DFT results

Calculations on InAg₂Ti (space group Fm3̄m) with PET-OMAD-S (machine-learned potential) (remark: without LO-TO splitting) yield a maximum zone-center phonon frequency (no LO-TO splitting) of 180 cm-1.